DFT results

Crystal  Symmetry  Theory  Volume per atom [Å3/atom]
BeCd₃S₂Te₂  R3m  PET-OMAD-S (machine-learned potential)  26.2
Cd3HgSeTe3  R3m  Stillinger-Weber (force field)  32.3